Calculated properties

According to hybrid DFT (HSE06), the hexagonal Y6AlSb2(10-10) surface in #189 (14.1 Å thin film) has a work function φ of 3.02 eV.
At the DFT (r2SCAN) level, the (010) surface of Ta2W4Mo in Cm (9.0 Å film) shows a work function φ of 4.70 eV.
According to hybrid DFT (HSE06), the (11-20) surface of La5NS4 in R-3m (6.0 Å film) has a work function φ of 2.16 eV.
According to DFT (PBEsol), the hexagonal Mn5Ni(10-10) surface in #189 (11.1 Å thin film) (remark: doubtful) has a work function φ of 3.85 eV.
At the r2SCAN+D3(BJ)-ATM level, the (010) surface of Sr3In4Al2 in C2/m (9.7 Å film) shows a work function φ of 3.67 eV.
According to DFT-LDA, a (11-20)-oriented film of Sc4InAl (thickness ≈ 7 Å, Ga substituted for the outermost Al) has a work function φ of 3.98 eV.
According to DFT (PBEsol), the ε-dititanium nitride(001) surface (7.5 Å thin film) has a work function φ of 3.19 eV.
According to DFT (r2SCAN), a (100) film of LaPdGaAl2 (about 9 Å thick ({100} on the underlying tetragonal axes), with Si for the outermost Al) has a work function φ of 3.83 eV.